Simulation summary

According to r2SCAN meta-GGA, the (101) surface of La5Zn2Sn [I4/mcm] (ending in half a plane of La over La and Zn) has a mean tensile surface stress (τ11 + τ22)/2 of 0.4 N/m. At the r²SCAN with HSE06 band edges level, H at an interstitial site in monoclinic Sc₅YN₆ [C2/m] (in the growth that favours it most) shows a defect formation energy ΔHD,q (q = +1, EF = EV) of 0.46 eV and a defect formation energy ΔHD,q (q = 0, EF = EV) of 1.41 eV. At the r²SCAN with HSE06 band edges level, interstitial Na in cubic Na₈GeAs₄ [Fd3̄m] (in the growth that favours it most) (remark: further charges may be stable) shows a defect formation energy ΔHD,q (q = +1, EF = EV) of -0.21 eV. According to r²SCAN+rVV10 with HSE06 band edges, antisite Se on the Si sublattice in cubic SiAs₄Se₈ [F4̄3m] (in the growth that favours it most) has a defect formation energy ΔHD,q (q = +2, EF = EV) of 1.43 eV, a defect formation energy ΔHD,q (q = +1, EF = EV) of 1.23 eV, a defect formation energy ΔHD,q (q = 0, EF = EV) of 0.51 eV, a defect formation energy ΔHD,q (q = -1, EF = EV) of 1.31 eV and a defect formation energy ΔHD,q (q = -2, EF = EV) of 1.83 eV.